First-principles data

Bi$_{2}$CaO$_{6}$ in P$\bar{3}$1m, No. 162 by G0W0 with spin-orbit coupling => calculated band gap E$_{g}$ 2.93 eV
HgCdSi2As4 in I-4 by DD-RSH-CAM with spin-orbit coupling => calculated band gap E$_{g}$ 0.95 eV
Sn$_{2}$Ti$_{3}$O$_{8}$ in R$\bar{3}$m, No. 166 by HSE06 => calculated band gap E$_{g}$ 2.32 eV
NbCa$_{4}$Li$_{10}$NaSi$_{4}$S$_{20}$ in I$\bar{4}$2m, No. 121 by HSE06 => calculated band gap E$_{g}$ 2.64 eV